DFT results

compound & space group & functional & result & expt. \\
\hline
CaCu$_{6}$O$_{8}$ & Fm$\bar{3}$m & r2SCAN meta-GGA & K$_{0}$ 141 GPa & - \\
(111)-oriented Cu$_{2}$ZnSiSe$_{3}$S surface & Cm & r2SCAN meta-GGA & surface energy σ 0.5 J m⁻² & - \\
Na8SrCa(CN2)6 & Pm-3m & r2SCAN meta-GGA & enthalpy of formation -0.7 eV/atom & - \\
Lu2MoO6 & P321 & HSE06 hybrid DFT & κ$_{L}$ along a at 300 K (HSE06, BTE) 1.34 W/(m K); lattice thermal conductivity along the b axis at 300 K from the Boltzmann transport equation with HSE06 1.34 W/(m K); lattice part of the thermal conductivity parallel to c at 300 K (Boltzmann transport theory, HSE06 hybrid DFT) 2.02 W/(m K); phonon MFP at 50% of cumulative κ$_{L}$ at 300 K from the HSE06 Boltzmann transport equation 11.1 nm; directionally averaged lattice thermal conductivity κ$_{L}$ of the isotopically pure crystal at 300 K from the HSE06 phonon BTE 1.57 W/(m K); fraction of the scattering of heat-carrying phonons arising from four-phonon (4ph) processes in an HSE06 Boltzmann transport calculation at 300 K 7.0 % & - \\
LiAlGe$_{7}$ & P$\bar{4}$3m & r2SCAN with spin-orbit coupling & signed inversion gap at the r2SCAN level (positive if normal, negative if inverted) 0.08 eV & - \\
WRe$_{2}$N & P$\bar{3}$m1 & r2SCAN meta-GGA & mass density 18.91 g/cc; cohesive energy E$_{c}$ 7.09 eV/atom; D(E$_{F}$) 0.464 per eV per atom & - \\
(21$\bar{3}$0)-oriented YMnCo$_{4}$ surface & P6$_{3}$mc & r2SCAN meta-GGA & surface energy σ 1.8 J m⁻² & - \\
Mn$_{3}$FeO$_{4}$ & C2/m & r2SCAN+U & maximum magnetic moment on an individual atom 4.23 Bohr magnetons; magnetization 0.13 T; E(lowest non-FM order) − E(FM) -62 meV per magnetic atom & - \\
Al$_{2}$GeTe & P$\bar{4}$m2 & r2SCAN meta-GGA & atomic volume 27 Å³/atom & - \\
Li$_{2}$Ba$_{5}$Ga$_{2}$P$_{4}$H$_{2}$S$_{2}$ & Imm2 & r2SCAN meta-GGA & net magnetization 0.0 Bohr magnetons per atom & - \\
CH$_{2}$BN & Pmm2 & HSE06 hybrid DFT & theoretical minimum direct energy gap 5.95 eV & - \\
TiO$_{2}$ (titanium dioxide) & Pbcn & r2SCANh, of the electrons alone, at long wavelengths & Δn 0.118; index of refraction (n) 2.507 & TiO2 (anatase, I41/amd): refractive index = 2.6 (at 589 nm, natural mineral); TiO2 (rutile, P42/mnm): size of the birefringence = 0.287 (visible) \\